Computed values

Stillinger-Weber (force field) run on Zn2Cd4SeTe5 (P3m1, #156) (remark: without LO-TO splitting) finished: highest phonon wavenumber at q = 0 (without LO–TO splitting) = 286 cm-1
DFT (PBEsol) run on Cs2ZrCl4Br2 (C2/m) (remark: without LO-TO splitting) finished: highest phonon wavenumber at q = 0 (without LO–TO splitting) = 298 cm-1
DFT (PBEsol) run on ordered Cs0.5K0.5GeF3 (Pm, #6) (remark: without LO-TO splitting) finished: highest phonon wavenumber at q = 0 (without LO–TO splitting) = 541 cm-1
DFT-LDA run on O1-NiO2 (P-3m1, #164), uniaxial strain ∥ [1-100]: +1.6%, transverse dimensions constant (remark: doubtful: it relaxed to a cell whose proportions differ from the given one's by over 8%; without LO-TO splitting) finished: highest phonon wavenumber at q = 0 (without LO–TO splitting) = 654 cm-1
r2SCAN meta-GGA run on InScAl2Sb4 (I-4) (remark: without LO-TO splitting) finished: highest phonon wavenumber at q = 0 (without LO–TO splitting) = 300 cm-1
HSE06 hybrid DFT run on NiGe (P213, #198) (remark: without LO-TO splitting) finished: highest phonon wavenumber at q = 0 (without LO–TO splitting) = 252 cm-1
r2SCAN meta-GGA run on YAu (Cmcm, #63) (remark: without LO-TO splitting) finished: highest phonon wavenumber at q = 0 (without LO–TO splitting) = 156 cm-1
DFT (PBEsol) run on TiO2 (Pna21, #33), uniaxial strain ∥ [010]: +2%, transverse dimensions constant (remark: without LO-TO splitting) finished: highest phonon wavenumber at q = 0 (without LO–TO splitting) = 966 cm-1 [observed: unstrained TiO2 (rutile, P42/mnm): highest zone-centre phonon = 826 cm⁻¹ (Raman-active B2g mode)]
DFT (PBEsol) run on La2PtPdP2 (P-6m2, #187) (remark: without LO-TO splitting) finished: highest phonon wavenumber at q = 0 (without LO–TO splitting) = 291 cm-1
r2SCAN meta-GGA run on Sr2GeO4 (P21/c, #14) (remark: without LO-TO splitting) finished: highest phonon wavenumber at q = 0 (without LO–TO splitting) = 800 cm-1
r2SCAN meta-GGA run on CrMoPd8 (P4/m, #83), keeping the CrMoNi8 lattice (remark: without LO-TO splitting) finished: highest phonon wavenumber at q = 0 (without LO–TO splitting) = 401 cm-1
DFT (PBEsol) run on Ru5Ge (P2/m, #10), -1% [010] uniaxial strain (remark: doubtful: it relaxed to a cell whose proportions differ from the given one's by over 8%; without LO-TO splitting) finished: highest phonon wavenumber at q = 0 (without LO–TO splitting) = 247 cm-1
PET-OMAD-S (machine-learned potential) run on Hf2ZrRh (P4/mmm, #123) (remark: without LO-TO splitting) finished: highest phonon wavenumber at q = 0 (without LO–TO splitting) = 169 cm-1
DFT-LDA run on MgBi2 (I4122, #98) (remark: without LO-TO splitting) finished: highest phonon wavenumber at q = 0 (without LO–TO splitting) = 239 cm-1
r2SCAN meta-GGA run on RhCu2Mg3 (P4/mmm, #123) (remark: without LO-TO splitting) finished: highest phonon wavenumber at q = 0 (without LO–TO splitting) = 320 cm-1
HSEsol run on Pt2Al3 (I4/mmm, #139) (remark: without LO-TO splitting) finished: highest phonon wavenumber at q = 0 (without LO–TO splitting) = 428 cm-1